{"compound": "reaction of Al(CH3)2Cl with CH3SH to form Al(CH3S)(CH3)2 and HCl in the gas phase", "method": "collision-limit rate theory on PW6B95-D3(BJ)//ωB97X-D3(BJ)", "remark": "the same calculation in ωB97M-V missed its lab check on rates; no saddle was found, and the real rate may be far lower", "upper bound on log10(k∞/cm³ molecule⁻¹ s⁻¹) at 100 °C": -18.9, "upper bound on log10(k∞/cm³ molecule⁻¹ s⁻¹) at 200 °C": -17.1, "upper bound on log10(k∞/cm³ molecule⁻¹ s⁻¹) at 300 °C": -15.9, "upper bound on log10(k∞/cm³ molecule⁻¹ s⁻¹) at 400 °C": -15.0}